Simulation summary

Compound	Space group	System	Method	Remark	Result
VGeSb	P4/nmm	-	DFT-PBEsol	-	volume per atom 16.9 A^3/atom
thortveitite-type Sc₂Ge₂O₇	-	lead replacing scandium, 12.5% Pb substitution	HSE03	-	theoretical largest E_g near the Fermi energy 3.336 eV; theoretical E_gap (HOMO-LUMO) 0.922 eV; net magnetic moment of the simulation cell (spin only) 1 Bohr magnetons; maximum local spin moment 0.214 Bohr magnetons
Li₃CeSb₂	P3̄m1	(101̄0)-oriented surface, thickness t = 15.7 Å	DFT-PBEsol	-	surface energy per unit area 1.01 J/m2
Ba₂CdS₃	Pnma	scandium replacing barium (10-fold site), 1/16 substitution	DFT-r2SCAN	-	lattice parameter along the a axis 8.999 angstrom; lattice constant b 4.413 angstrom; lattice constant c 17.04 angstrom; average distance from the dopant site to its 10 nearest neighbors 3.475 angstrom; ΔV_atom/V_atom -0.772 %
TaAg₆Pt₂	Immm	-	PET-OMAD-S (machine-learned potential)	-	B_0 145 GPa
Sc₂PTe₂	-	sheet	DFT-HSE06	doubtful	electron work function 5.74 eV
SrYSe₂F	P4/nmm	-	PET-MAD-S 1.6+D3(BJ) (machine-learned potential)	-	elastic constant C44 3.64 GPa; ν (Hill average) 0.376
La₃Bi₂S	P3̄m1	(112̄0)-oriented surface, thickness t = 4.5 Å	DFT-HSE06	-	density of electronic states g(E) within roughly 0.2 eV on either side of the Fermi level 0.377 states/eV per atom
HfZr3TiN5	I4mm	S substituting for N (next to 4 Hf and 2 Zr), 1 in 25	DFT-HSE06	-	density of electronic states g(E) within roughly 0.4 eV on either side of the Fermi level 0.277 states/eV per atom
PtPd	P6̄m2	(112̄0)-oriented surface, thickness t = 9.5 Å	DFT (LDA)	doubtful	density of electronic states g(E) within roughly 0.2 eV on either side of the Fermi level 2.019 states/eV per atom
La₄Ga₂Al	R3̄m	tin replacing gallium, 1/8 substitution	DFT-HSE06	-	density of electronic states g(E) within roughly 0.4 eV on either side of the Fermi level 0.742 states/eV per atom
CuSn₂	Pnma	(001)-oriented surface, thickness t = 17.6 Å	DFT-HSE06	-	theoretical band-gap energy 0.00 eV
Hf₂TiSnS₈	C2/m	sheet, 2 monolayers	DFT-r2SCAN	-	CBM effective mass 0.43 m0
La2PtPd	-	(11-20) film, about 8 Å thick ({110} on the underlying cubic axes), with Lu for the outermost La	DFT-HSE06	-	theoretical band-gap energy 0.00 eV
AsP	P3m1	-	rVV10	-	volume per atom 23.6 A^3/atom
Y₈Sb₃PTe₄	R3̄m	lead replacing antimony, 1/6 substitution	BEEF-vdW	doubtful: it includes the strain energy of another functional's geometry	substitution energy 1.39 eV